compound  symmetry  case  functional  remark  result
Ga/V co-doped tetragonal ZrO2 (P42/nmc) with 3.12% Ga and 3.12% V on the cation sites  -  stress-free, one quasi-random Zr30GaVO64 cell  DFT-r2SCAN  not checked against measurements  mean electronic dielectric constant 5.10
intermediate for Cd-Te bond breaking in aqueous HBr etching of CdTe (cluster model Cd(OH)(H2O)2-TeH)  -  3 further explicit waters, etchant at 1 mol/L, its parts already together, a path on which the metal first binds the new group; at this point: with the bond whole and a new group other than water on the metal  B3LYP-D4/C-PCM  -  cadmium–tellurium separation along the bond to the leaving group 2.747 Å; Cd–Br distance to the incoming group 2.631 Å; entering group–reaction centre–leaving group bond angle 136 deg
amorphous indium gallium zinc oxide with an atomic ratio of In:Ga:Zn = 4:1:1  -  O atom (bonded to 3 In and 1 Zn; 3.01 Å from the defect) at an O vacancy (charge 0; the missing O was bonded to 3 In; nearest metals In at 1.5 Å, In at 2.3 Å, In at 2.8 Å, In at 3.8 Å and In at 3.9 Å)  LAK on r2SCAN geometries  such values missed their lab check; a learned potential made the glass; includes a lasting rearrangement of the glass  ¹⁷O QCC (C_Q) 1.76 MHz
diamond (carbon)  -  complex of substitutional O and substitutional Be (O(C)–Be(C)), net spin 0 μB at charge 0 and 1 μB at charge -1  DFT-HSE06  -  total mass-weighted distortion ΔQ (0/-1) 1.52 amu^½ Å; largest atomic displacement between the 0 and -1 charge states 0.28 Å
α-cristobalite SiO2(101) with 4.9 single silanols per nm²  -  W atom (in CH3Cl3W; bonded to C and 3 Cl, and to O of the surface) of the adsorbed product of the step O-WCl4* + AlMe3 → O-WMeCl3* + AlMe2Cl (earlier: WCl5 binds at O-H and loses Cl as HCl), coverage 0.61 per nm²  r2SCAN+rVV10  the product may have lower forms  bond length d(W-C) 2.08 Å; smallest bond length d(W–Cl) 2.28 Å; maximum W–Cl bond length 2.36 Å; adsorbate–surface W–O bond length 1.85 Å; Δz above the uppermost heavy atom of the adsorbate-free surface 1.4 Å
reaction Pt(acac)2(g) + 19 O3(g) → Pt(s) + 6 CO2(g) + 4 CO(g) + 19 O2(g) + 7 H2O(g)  -  acac: acetylacetonate  rev-vdW-DF2  this method missed its lab check, putting depositions too far uphill  electronic reaction energy ΔE_r -60.37 eV; Gibbs reaction energy at 200 °C, all gases at 1 bar each -71.76 eV; Gibbs reaction energy at 300 °C, all gases at 1 bar each -74.13 eV; Gibbs reaction energy at 400 °C, all gases at 1 bar each -76.44 eV
(2×1)-reconstructed Si(100) surface with each dimer atom capped by a single H  -  band of the C-C stretch of CH3 bonded to C (mixed with the rock of CH3 bonded to C; the higher in wavenumber of 2 such; one mode per cell) at the reacting site after the step Si-H* + Hf(NEtMe)4 → Si-NEtMe* + HfH(NEtMe)3, 1.2 nm² cell  rev-vdW-DF2  not checked against measurements; the product may have lower forms  absolute IR intensity A per cell (E-field perpendicular to the surface) 0.1 km/mol
transition state of the gas-phase ligand exchange B(CH3)3 + Si(CH3)3(N(CH3)2) → B(CH3)2(N(CH3)2) + Si(CH3)4  -  singlet path  ωB97X-D3(BJ)  -  r_B–C (breaking bond) 2.11 Å; Mayer bond order of the breaking B–C bond 0.37; r_Si–N (breaking bond) 2.18 Å; Mayer bond order of the breaking Si–N bond 0.41; r(B–N) for the bond being formed 1.53 Å; Mayer's bond order for the nascent boron-nitrogen bond 0.87
self-trapped holes (a peroxide at charge +2) in amorphous Ga-Zn oxide (Ga:Zn = 1:2)  -  Fermi level at the conduction band minimum, against the perfect film  HISS  a learned potential made the glass; not checked against measurements, and a related check on crystals missed  SD over sites of ΔH_f at E_F = E_V, q = +2 0.61 eV
gaseous FeCpMe(CO)2  -  name: dicarbonyl(cyclopentadienyl)(methyl)iron  binary-encounter-Bethe (BEB) theory on G0W0 levels//ωB97X-D3(BJ)  not checked against measurements  ionization rate constant K_iz for Maxwellian electrons at T_e = 2 eV 7.9e-16 m³/s; ionization rate constant K_iz for Maxwellian electrons at T_e = 3 eV 5.3e-15 m³/s; ionization rate constant K_iz for Maxwellian electrons at T_e = 5 eV 3.1e-14 m³/s; ionization rate constant K_iz for Maxwellian electrons at T_e = 10 eV 1.6e-13 m³/s
amorphous indium gallium oxide with an atomic In:Ga ratio of 2:1  -  O atom (bonded to 2 In and 1 Ga at 1.86 to 2.15 Å), defect-free, quenched sample 5  HSE06 on r2SCAN geometries  such values missed their lab check; a learned potential made the glass  ¹⁷O QCC (C_Q) 5.57 MHz
orthorhombic titanium disilicide (TiSi2)  Cmcm, #63  Nb substituting for Si (Nb(Si)), the lowest of the inequivalent sites  DFT-r2SCAN  -  net Bader charge of niobium 0.45 e; magnetic moment on the Nb atom 0 Bohr magnetons; Ω_rel 10.0 Å3; minimum Nb-Si distance 2.62 Å; minimum Nb-Ti distance 2.67 Å